DFT results

PBEsol run on Co4NiSi5 in P4/m, neutral Si-on-Co antisite, 30-atom cell (remark: doubtful) finished: M_tot per cell = 0.000 Bohr magnetons
rev-vdW-DF2 run on Zn₅Ti₂Si in No. 55, (100) surface, film thickness 10.9 Å finished: DOS within ~0.2 eV of EF = 0.626 states/eV per atom
r²SCAN run on Pb₅Se₂Te₃ in No. 166 finished: volume = 32.6 Å^3/atom
BEEF-vdW run on Zn₃Cu₂ in No. 43, (100) surface, film thickness 8.7 Å finished: DOS within ~0.2 eV of EF = 0.313 states/eV per atom
PBEsol run on Al₂In₃NP₄ in No. 8, (010) surface, film thickness 5.9 Å finished: calculated smallest direct gap = 0.902 eV
r²SCAN run on Al₂CoPd₆ in No. 69 finished: net magnetization = 0.28 μB per atom
r²SCAN run on LaNiP in P63/mmc finished: DOS within ~0.4 eV of EF = 0.519 states/eV per atom
r²SCAN+rVV10 run on Al₃Ga₃N₅P in No. 6 finished: calculated E_LUMO − E_HOMO = 0.066 eV
r²SCAN run on AgCaSb in No. 62 finished: heat of formation = -0.80 eV per atom
HSE12s run on PdMnTe₄, film, in (010) orientation,, film thickness ca. 8 Å, Miller–Bravais indices {11-20} in the hexagonal parent, Cd substitution at the outermost Mn positions finished: calculated electronic band gap = 0.00 eV
r²SCAN run on Al₄Ru₅Ti in No. 123, neutral missing ruthenium atom (site 1 of 3), 40-site supercell finished: average outward movement of the atoms coordinating the defect site = 0.007 angstrom, maximum host-atom displacement Δr_max = 0.025 angstrom
HSE06 run on Cu₃NiPt in No. 44, (010) surface, film thickness 5.3 Å finished: calculated electronic band gap = 0.00 eV
PBEsol run on Heusler SnPd₂Er, (110) surface, film thickness 9.4 Å finished: surface energy = 0.96 J/m^2
HSE06 run on PtNb₈ in No. 139, (110) surface, film thickness 13.7 Å finished: workfunction = 4.54 eV
HSE06+D3 run on Hf₂S₃Te in No. 12 finished: mean layer spacing = 6.301 angstrom
HSE12s run on InSc₃O in No. 221 finished: DOS within ~0.4 eV of EF = 0.632 states/eV per atom